HSE06 on r2SCAN geometries gives a Ga atom (bonded to 4 O; 3.74 Å from the defect) at an O vacancy holding one H (charge +1; as H on metal; the missing O was bonded to 1 In, 1 Ga and 1 Zn; nearest metals Ga at 1.7 Å, Zn at 2.0 Å, In at 2.3 Å, Ga at 2.8 Å and Ga at 3.3 Å) in amorphous InGaZnO4 of low density (5.53 g/cm³) (remark: such values missed their lab check; a learned potential made the glass; includes a lasting rearrangement of the glass) a quadrupole coupling C_Q of ⁷¹Ga of 19.1 MHz. r²SCAN predicts that a Zn atom (bonded to 4 O; 3.37 Å from the defect) at an O vacancy (charge 0; the missing O was bonded to 4 Zn; nearest metals Zn at 1.5 Å, Zn at 1.8 Å, Zn at 1.9 Å, Zn at 2.8 Å and Zn at 3.3 Å) in a-InGaZnO (In:Ga:Zn = 1:1:4) (remark: such values missed their lab check; a learned potential made the glass) has a quadrupole coupling C_Q of ⁶⁷Zn of 20.1 MHz and a field-gradient asymmetry η of 0.61. HSE gives a Fe interstitial (Fe_i) in zinc-blende SiGe (an ordered alloy, charge 0, spin 1, about Td symmetry, nucleus: Si with 4 Ge at 2.40 Å, 9.9 Å from the atom with the most spin, mean of 12 alike) a net spin on the atom (in its Voronoi cell) of 0.000 electrons. PBE0-D3(BJ) predicts that the gas-phase reaction Mo(CO)5(OH2) → Mo(CO)5 + H2O has a Mo-O distance to the leaving ligand in the reactant of 2.359 Å, a total Wiberg-Mayer bond order to the leaving ligand of 0.19, a relaxed force constant of the bond that breaks of 72 N/m, a Bader charge on the leaving ligand in the reactant of 0.05 e and an electronic dissociation energy to unrelaxed fragments of 82 kJ/mol. LC-ωPBE-D3(BJ)/SMD//B3LYP-D4 predicts that Si–Si scission by aqueous HF/H3O⁺ in Si(SiH3)(OH)2-SiH3 (Si cluster model) (associative route in 1 M pre-associated etchant with 3 extra explicit solvent waters) (remark: this method missed its lab check) has a Gibbs energy of the reactant complex relative to the separated reactants (25 °C) of 22.9 kJ/mol, a Gibbs energy of the first transition state relative to the separated reactants (Si-F forms and H transfer, 25 °C) of 83.3 kJ/mol, a Gibbs energy of the intermediate relative to the separated reactants (adduct, 25 °C) of 75.4 kJ/mol, a Gibbs energy of the second transition state relative to the separated reactants (Si-Si breaks and 2 H transfers, 25 °C) of 111.2 kJ/mol and a Gibbs energy of the product complex relative to the separated reactants (25 °C) of -91.6 kJ/mol. r²SCAN gives an O atom (bonded to 1 In and 3 Zn; 3.42 Å from the defect) at an O vacancy (charge +2; the missing O was bonded to 3 In; nearest metals In at 2.1 Å, In at 2.3 Å, In at 2.9 Å, Zn at 2.9 Å and Zn at 3.1 Å) in non-crystalline In-Zn oxide of metal composition In:Zn = 1:5 (remark: not checked against measurements; a learned potential made the glass; includes a lasting rearrangement of the glass; without the cell's charged background, about 0.2 eV higher per unit of positive charge; with the core hole its sign may differ) an initial-state O 1s binding-energy shift (relative to its element's mean in the defect-free film) of -0.57 eV and an initial-state O 1s binding-energy shift (relative to the same atom without the defect) of -0.51 eV. B3LYP-D4/C-PCM with no outer waters gives aqueous [Pb(C6H5O7)(H2O)2]⁻ (roughly square pyramidal, singlet, ligand bound by 1 alcohol OH and 2 carboxyl O, protonated at coordinated alcohol O; ligand, in any protonation state: citrate) a highest harmonic wavenumber of 3830 cm-1. r²SCAN gives P substituting for Re at the I2 intrinsic stacking fault on (0001) in hexagonal Re (P63/mmc, No. 194) (remark: not checked against measurements; the reference site may not be converged) a segregation energy (on the site nearest the fault plane, negative if bound) of 0.497 eV and a segregation energy (on the lowest site near the fault, negative if bound) of 0.074 eV.